DFT results

## MgH2SeO5 (C2/c), on the lattice of MgH2SO5
HSE03 results
calculated bandgap: 5.65 eV

## TaNbV2O10 (Pm)
r2SCAN results
calculated bandgap: 1.78 eV